Calculated properties

We ran DFT-r2SCAN on Mg₂HgCd₂S₄Se (No. 44) and found that its ρ_calc is 5.620 g cm⁻³, its mean nearest-neighbor separation is 2.658 Å, its unit-cell edge length a is 3.845 Å, its cell parameter along the b axis is 5.398 Å, its c is 19.40 Å and its average nearest-neighbor distance around Cd (CN = 6) is 2.726 Å.
We ran DFT-r2SCAN on a (001)-oriented film of GaHg₂CsSe₄ (thickness ≈ 9 Å, indices referred to the ordered cell, Cu substituted for the outermost Hg) and found that its VBM depth below vacuum is 5.72 eV.
We ran DFT-HSE06 on the (100) face of CuBaSi (No. 129) (8.3 Å thick layer) (remark: doubtful) and found that its mean density of states in a window of roughly ±0.2 eV centred on EF is 0.289 states/eV per atom.
When ZrIBr2 (Cmcm) is calculated with optPBE-vdW (remark: doubtful: the cells may differ in a second way, such as a distortion that only some of them made, so their differences needn't come from the stated change), the mean density of states in a window of roughly ±0.4 eV centred on EF is 0.681 states/eV per atom.
When Cu₈Pt₂Rh (No. 12) is calculated with DFT-PBEsol, the Debye temperature from elastic constants is 323.6 K.
When the (110) face of InTl₄Br₅ (No. 87) (22.0 Å thick layer) is calculated with DFT-r2SCAN, the theoretical energy gap is 2.21 eV.
When an ultrathin sheet of Ta₂MnF₁₂ (No. 2) (thickness 1 layer) is calculated with DFT (LDA), the net magnetic moment μ is 0.33 Bohr magnetons per atom.
We ran HISS on the (100) face of ZnSr₂PAs (No. 11) (21.1 Å thick layer) (remark: doubtful: it includes the strain energy of another functional's geometry) and found that its E_surf is 0.40 J m-2.